Within DFT (r2SCAN), the (010) surface of MgNb3O8 (space group Cm) (ending in half a plane of MgNb3O8 over MgNb3O8) is found to have a shift of the outer Mg atoms toward the vacuum, relative to the slab midplane of -0.10 Å.

A (010)-oriented surface of Ti₃GaC (space group Cmcm) (terminated by a half-occupied layer of Ga over 2 Ti) was studied in DFT (r2SCAN), where its shift of the outer Ga atoms toward the vacuum, relative to the slab midplane equals -0.14 Å.

Within r²SCAN+U, a (001)-oriented surface of CsMnF₄ (space group P4/n) (terminated by a half-occupied layer of Cs over Cs) is found to have a shift of the outer Cs atoms toward the vacuum, relative to the slab midplane of -0.64 Å.

Within DFT (r2SCAN), the (101) surface of Hf2Pt3 (space group I4/mmm) (ending in half a plane of Pt over Pt and Hf) is found to have a shift of the outer Pt atoms toward the vacuum, relative to the slab midplane of -0.30 Å.

Within DFT (r2SCAN), a (110)-oriented surface of TbCu₄Au (space group F4̄3m) (terminated by a half-occupied layer of Cu over TbCu₂Au) is found to have a shift of the outer Cu atoms toward the vacuum, relative to the slab midplane of -0.17 Å.

The (10-11) surface of Bi3Te4 (space group R-3m) (ending in Bi over Te, Te, Bi and Te) was studied in r²SCAN+rVV10, where its shift of the outer Bi atoms toward the vacuum, relative to the slab midplane equals -0.33 Å.

A (001)-oriented surface of Ba₄Hf₃S₁₀ (space group I4/mmm) (terminated by S over Ba) was studied in r²SCAN+rVV10, where its shift of the outer S atoms toward the vacuum, relative to the slab midplane equals 0.01 Å.

A (100)-oriented surface of Sr₂CaMg (space group P4mm) (terminated by a half-occupied layer of SrCa over SrMg) was studied in DFT (r2SCAN), where its shift of the outer Sr atoms toward the vacuum, relative to the slab midplane equals -0.10 Å and its shift of the outer Ca atoms toward the vacuum, relative to the slab midplane equals -0.20 Å.

Within DFT (r2SCAN), a (101̄4)-oriented surface of ZrNbC₂ (space group R3̄m) (terminated by ZrNbC₂ over ZrNbC₂) is found to have a shift of the outer C atoms toward the vacuum, relative to the slab midplane of 0.01 Å, a shift of the outer Zr atoms toward the vacuum, relative to the slab midplane of -0.05 Å and a shift of the outer Nb atoms toward the vacuum, relative to the slab midplane of -0.17 Å.

Within DFT (r2SCAN), a (010)-oriented surface of MgTi₄N₅ (space group Immm) (terminated by MgTi₄N₅ over MgTi₄N₅) is found to have a shift of the outer Mg atoms toward the vacuum, relative to the slab midplane of 0.09 Å, a shift of the outer Ti atoms toward the vacuum, relative to the slab midplane of -0.12 Å and a shift of the outer N atoms toward the vacuum, relative to the slab midplane of 0.03 Å.

The (001) surface of Ga2AlVO6 (space group C2/c) (ending in O over 2 O) was studied in r²SCAN+U, where its shift of the outer O atoms toward the vacuum, relative to the slab midplane equals -0.02 Å.

Within DFT (r2SCAN), a (100)-oriented surface of K₃Ho(PO₄)₂ (space group P2₁/m) (terminated by a half-occupied layer of K over O) is found to have a shift of the outer K atoms toward the vacuum, relative to the slab midplane of -0.22 Å.